Simulation summary

compound & method & remark & result \\
\hline
550 °C-annealed MoS$_2$ with a WS$_2$ content of 10% and tantalum doping of 10^20.7 cm⁻³ (growth conditions: 900 °C, anion share 0.7, 10^−4 bar hydrogen) & VASP (PBEsol with hybrid band edges) & hydrogen from H2 or its compound with the anion, whichever gives it the lower chemical potential & log₁₀ of the hole density in cm⁻³ 20.70; solid solubility as log10(atoms/cm³) 20.56; supersaturation (μ − μ$_{sat}$) 0.179 eV \\
GaAs with 40% GaP, doped with 10^18.5 cm⁻³ Be, grown at 1000 °C with anion share 0.25 & HSE (33% exact exchange) defect energies in mass action & - & log₁₀ of the hole density in cm⁻³ 18.50; supersaturation (μ − μ$_{sat}$) -0.563 eV \\
675 °C-annealed MoS$_2$ with a WS$_2$ content of 30% and niobium doping of 10^20.7 cm⁻³ (growth conditions: 1100 °C, anion share 0.88, 10^−4 bar hydrogen) & VASP (PBEsol with hybrid band edges) & hydrogen from H2 or its compound with the anion, whichever gives it the lower chemical potential & log₁₀ of the hole density in cm⁻³ 20.70; solid solubility as log10(atoms/cm³) 20.55; supersaturation (μ − μ$_{sat}$) 0.109 eV \\
SnSe, doped with 10^19.3 cm⁻³ Na, grown at 300 °C with anion share 1 & VASP (PBEsol with hybrid band edges) & - & log₁₀ of the hole density in cm⁻³ 19.30; decimal logarithm of the compensation charge density in cm⁻³ 13.35; supersaturation (μ − μ$_{sat}$) -0.0295 eV \\
ZnTe with Sb impurities at 10^17.75 cm⁻³, grown at 1000 °C under conditions corresponding to 0.2 on a scale from anion-poor (0) to anion-rich (1) & VASP (PBEsol with hybrid band edges) & - & log₁₀ of the hole density in cm⁻³ 17.26; solid solubility as log10(atoms/cm³) 18.96; supersaturation (μ − μ$_{sat}$) -0.557 eV \\
4H-SiC, doped with 10^19.5 cm⁻³ Al and 10^20 cm⁻³ Ge, grown at 1600 °C with anion share 0.7 & our DFT code (r²SCAN) & - & log₁₀ of the hole density in cm⁻³ 18.75; decimal logarithm of the compensation charge density in cm⁻³ 14; supersaturation (μ − μ$_{sat}$) -0.0184 eV \\
germanium containing 10^18.8 gallium atoms per cm³ as grown in a 10^−2.5 bar hydrogen ambient at 900 °C & our DFT code (r²SCAN) & - & log₁₀ of the hole density in cm⁻³ 18.82; acceptor ionization energy 0.00847 eV \\
CuAlS$_2$ grown at 500 °C (anion share 1, Cu share 1) with Zn at a doping level of 10^15 cm⁻³ & VASP (PBEsol) & - & log₁₀ of the hole density in cm⁻³ 19.61; acceptor ionization energy 0.215 eV; decimal logarithm of the compensation charge density in cm⁻³ 13.42; supersaturation (μ − μ$_{sat}$) -0.891 eV \\
ZnTe, doped with 10^18.1 cm⁻³ As, grown at 1000 °C with anion share 0.23 and 10^−1 bar of hydrogen, annealed at 500 °C & VASP (PBEsol with hybrid band edges) & - & log₁₀ of the hole density in cm⁻³ 17.93; decimal logarithm of the compensation charge density in cm⁻³ 15.82; supersaturation (μ − μ$_{sat}$) -0.742 eV \\
GaSb with Zn impurities at 10^18.8 cm⁻³, grown at 400 °C under conditions corresponding to 0.6 on a scale from anion-poor (0) to anion-rich (1) & HSE (33% exact exchange) defect energies in mass action & - & log₁₀ of the hole density in cm⁻³ 18.80; solid solubility as log10(atoms/cm³) 20.28; supersaturation (μ − μ$_{sat}$) -0.531 eV \\
GaP, doped with 10^19.3 cm⁻³ Be, grown at 900 °C with anion share 0.5 & VASP (PBEsol with hybrid band edges) & - & log₁₀ of the hole density in cm⁻³ 19.13; acceptor ionization energy 0.0392 eV; solid solubility as log10(atoms/cm³) 19.65; supersaturation (μ − μ$_{sat}$) -0.0691 eV \\
zinc-doped GaP with a dopant concentration of 10^18.5 cm⁻³, annealed at 500 °C after growth at 700 °C, an anion share of 0.2 and a hydrogen partial pressure of 10^−2 bar & VASP (PBEsol) & - & log₁₀ of the hole density in cm⁻³ 18.40; acceptor ionization energy 0.0404 eV; supersaturation (μ − μ$_{sat}$) -0.420 eV \\